When the reaction Hf(CpH)(NH2)Cl* → Hf(NH2)Cl* + CpH* on Hf/N-terminated HfN(100) is calculated with rev-vdW-DF2 (remark: the barrier may be too low, as DFT didn't follow the whole path), the Hf-C distance in the transition state (breaking bond) is 3.38 Å, the magnitude of the transition state's imaginary frequency (rigid slab) is 60 cm-1, the net Bader charge on the adsorbate in the transition state is -0.74 e and the zero-point correction to the forward barrier is -0.06 eV.